Computed values

Ru2PtAg (space group Pmmm) by LDA → density of states within about 0.2 eV of the Fermi level 1.193 states/eV per atom, mean Fermi velocity 3.271 10⁵ m/s